DFT results

PBEsol predicts that the (100) surface of HfGeO4 in Cmmm (6.5 Å film) has a conduction band minimum below the vacuum level of 6.29 eV.
r²SCAN gives a (001) film of Ti2Ag (about 12 Å thick) an electronic DOS in a window of about ±0.2 eV centered on the Fermi energy of 1.455 states/eV per atom.
LDA gives the (11-20) surface of hexagonal AgAl3 in P-6m2, No. 187 (d_slab = 13.0 Å) (remark: doubtful) an electronic DOS in a window of about ±0.2 eV centered on the Fermi energy of 0.470 states/eV per atom.
PBE predicts that the (101) surface of tetragonal ScV4N5 in P4/mmm, No. 123 (d_slab = 8.5 Å) (remark: doubtful: the cells may differ in a second way, such as a distortion that only some of them made, so their differences needn't come from the stated change) has an electronic DOS in a window of about ±0.2 eV centered on the Fermi energy of 0.628 states/eV per atom.